DFT results

[r2SCAN] Sc₂MgO₄ [Fd3̄m, #227], neutral point defect V_Sc, 28-atom cell, from the pure elements (remark: doubtful: it includes the strain energy of another functional's geometry): formation energy E_f = 13.90 eV
[optB86b-vdW] ε-gallium telluride, nanosheet, 2 layers: ionization potential (IP) = 5.05 eV; vs lab value: GaTe (C2/m): ionisation energy 4.95 eV
[PBEsol] LaTiGe₂ [Cmcm, #63]: density of states within about 0.4 eV of the Fermi energy = 0.677 states/eV per atom
[PBE+D3(BJ)] SnSiGe2S4Se4 [Pm]: heat of formation = -0.33 eV/atom
[PBE] beta-silicon nitride [P6₃/m, #176], point defect S_N (site 2 of 2), 1 in 16: computed largest spacing between adjacent energy levels near the Fermi level = 3.193 eV, computed electronic gap between occupied and empty levels = 0.000 eV; vs lab value: undoped Si3N4 (amorphous): band gap 5.0 eV (approximate value)
[LDA] ordered Ta₀.₅Nb₀.₅Co₂ [F4̄3m, #216]: density of states within about 0.4 eV of the Fermi energy = 1.474 states/eV per atom, max. atomic spin moment ms = 0.017 Bohr magnetons
[HSE06@PBE] wurtzite aluminum nitride, (101̄0) slab, 8.1 Å film: E_vac − E_CBM = 2.73 eV; vs lab value: AlN (wurtzite, P63mc): electron affinity 1.9 eV (298 K)
[PBE] indium oxide [Pbcn, #60], (100) slab, 12.0 Å film (remark: doubtful: it includes the strain energy of another functional's geometry): surface formation energy = 1.03 J m⁻²